Calculations on an In atom (with a share of the trapped electrons; neighbours O at 2.06, 2.14 and 2.17 Å; nearest metal In at 2.84 Å; 1.57 Å from the defect) at an O vacancy holding one H (charge -1; as H on metal; the missing O was bonded to 2 In and 1 Zn; nearest metals In at 1.6 Å, In at 1.8 Å, Zn at 2.2 Å, Zn at 2.6 Å and In at 3.4 Å) in a-InGaZnO$_{4}$ (low density, 5.24 g/cc) with r2SCAN ΔSCF (remark: not checked against measurements; a learned potential made the glass; metals trap two of the electrons, and in HSE06 such forms are almost never as stable as charge +1; without the cell's charged background, about 0.2 eV higher per unit of positive charge) yield a core-level In 3d binding-energy shift (relative to its element's mean in the defect-free film) of -0.46 eV.